Computed values

crystal  space group  case  theory  remark  result  expt.
Sc2SiO5  Cmc21  -  PBEsol  doubtful  hole mass (harmonic mean over directions) 3.266 m_e  -
YInGa2O6  R3  -  PBEsol  doubtful  hole mass (harmonic mean over directions) 3.073 m_e  -
willemite-II Si3N4  -  under biaxial strain of -4.5% in the (110) plane, other dimensions fixed  GFN1-xTB (tight binding)  doubtful  hole mass (harmonic mean over directions) 2.128 m_e  -
LaNbO4  Cmmm  -  SCAN  -  hole mass (harmonic mean over directions) 1.306 m_e  -
SrAs2O6  P-31m  -  PBEsol  doubtful  hole mass (harmonic mean over directions) 3.277 m_e  -
cubic K2SnBr6  -  -  r2SCAN  doubtful  hole mass (harmonic mean over directions) 1.123 m_e  -
MgCdZnO3  Cm  -  LDA  -  hole mass (harmonic mean over directions) 0.526 m_e  -
NaMnAs  P4/nmm  (110) biaxial strain, ε = +1.2%  PBE  doubtful: the gap is so narrow that the bands may be inverted  hole mass (harmonic mean over directions) 0.368 m_e  -
ordered CdS0.8Se0.2  R3m  under an applied pressure of 2 GPa  PBE  -  hole mass (harmonic mean over directions) 0.327 m_e  -
Zr2TiSiO8  I-4m2  -  PBE  -  hole mass (harmonic mean over directions) 4.308 m_e; shear modulus (Hill average) 71.12 GPa; Young's modulus (Hill average) 190.2 GPa; elastic constant C11 335.6 GPa; elastic constant C12 82.03 GPa  -
TaNbO5  P2/m  -  PBEsol  doubtful  hole mass (harmonic mean over directions) 2.034 m_e  -
GeSe  -  2D form, ε_biax = +1.5% in plane  PBE  -  hole mass (harmonic mean over directions) 0.291 m_e; energy relative to the unstrained cell 2.634 meV/atom; mean in-plane stress, positive in tension 0.689 N/m  -
21R-SiC  -  (0001) biaxial strain, ε = +1.6%  PBEsol  -  hole mass (harmonic mean over directions) 0.503 m_e; energy relative to the unstrained cell 9.424 meV/atom; mean in-plane stress, positive in tension 8.912 GPa  unstrained SiC (4H, P63mc): hole mass 1 m_e (density-of-states)
LiInO2  I41/amd  (001) biaxial strain, ε = +3%  r2SCAN+rVV10  doubtful  hole mass (harmonic mean over directions) 1.358 m_e  -
Sn3SSe5  P3m1  -  rev-vdW-DF2  -  hole mass (harmonic mean over directions) 0.704 m_e  -
Sc2InGaSe6  R3  (0001) biaxial strain, ε = +1%  PBEsol  doubtful: the gap is so narrow that the bands may be inverted  hole mass (harmonic mean over directions) 0.637 m_e  -
ScZnAlO4  R3m  under biaxial strain of -3.6% in the (0001) plane, other dimensions fixed  r2SCAN  doubtful  hole mass (harmonic mean over directions) 1.811 m_e  -
A-type La2O3  -  (0001) biaxial strain, ε = -3%  PBEsol  -  hole mass (harmonic mean over directions) 1.251 m_e; energy relative to the unstrained cell 23.37 meV/atom; mean in-plane stress, positive in tension -7.953 GPa  -
HfSi7C8  Pm  -  PBE  -  hole mass (harmonic mean over directions) 1.450 m_e  -
Lu2GaScS6  P-6m2  -  PBEsol  -  hole mass (harmonic mean over directions) 0.287 m_e  -
Ga2AlN3  P-3m1  under an applied pressure of 8 GPa  PBE  doubtful  hole mass (harmonic mean over directions) 0.727 m_e  -
Sr3HfZr2O9  P4/mmm  -1% uniaxial strain along [001]  rev-vdW-DF2  doubtful  hole mass (harmonic mean over directions) 1.211 m_e  -
ordered Ge0.5Si0.5O2  Cmmm  under uniaxial strain of -1.6% in the [100] direction  GLLB-SC  -  hole mass (harmonic mean over directions) 1.329 m_e  -
Ba2TiSnO6  Pmm2  (100) biaxial strain, ε = +1.2%  PBE  doubtful  hole mass (harmonic mean over directions) 1.152 m_e  -